MgSiPAs [I-42d, No. 122], random solid solution by DFT-HSE06 → calculated energy gap including spin-orbit interaction 1.83 eV, calculated bowing constant of the band gap 0.21 eV
trigonal Ga2Ru2YLa [P-3m1, No. 164], neutral vacant Y site (VY), Y-rich chemical potentials by DFT-r2SCAN (remark: Another defect let the crystal relax to a form that is 5 meV per atom lower, so the crystal may be unstable, though in a metal so small a gain may come from the sampling of k-points) → unrelaxed defect formation energy 4.24 eV, Δμ_tot 0.0 μB